According to DFT (PBEsol), the band of the rock of GeH3 bonded to Si (mixed with the rock of GeH3 bonded to Ge; motion of the slab's own bonds; 2 modes per cell) at the reacting site after the step Ge2H6(g) → GeH3* + GeH3* (at neighbouring atoms of two dimers in one row (bare Si and bare Ge)) on otherwise H-passivated Si(001)-(2×1) surface (computational cell 2.4 nm² in area) (remark: not checked against measurements; the product may have lower forms) has an IIR per cell (E ⊥ surface) of 0.7 km/mol. According to DFT (PBEsol), the band of the Si-O stretch of O bonded to Hf and Si (mixed with the Si-O stretch of OH bonded to Si; motion of the slab's own bonds; the higher in wavenumber of 2 such; one mode per cell) at the reacting site after the step O-H* + O-Hf(C5H5)(NMe2)2* → (O)2Hf(C5H5)(NMe2)* + HNMe2 (earlier: HfCp(NMe2)3 binds at O-H and loses NMe2 as HNMe2) on amorphous SiO₂ surface model (OH coverage = 4.1 nm⁻²) (computational cell 1.5 nm² in area) (remark: not checked against measurements; one small patch, and a learned potential made the glass; the product may have lower forms) has an IIR per cell (E ⊥ surface) of 410 km/mol.